When Sc2Mo2C3(101) in C2/m is calculated with DFT (r2SCAN), the specific surface energy is 2.18 J/m². When Mg2Pt3O8 in R3m is calculated with DFT (r2SCAN), the theoretical lowest direct bandgap is 1.64 eV. When U8VMo2Tc(010) in Pmmm is calculated with r²SCAN+rVV10, the specific surface energy is 2.61 J/m². We ran DFT (r2SCAN) on rhombohedral lanthanum aluminate (temperature: 600) and found that its c-axis κ_lat at 600 K from first-principles Boltzmann transport (r²SCAN) is 6.09 W/mK.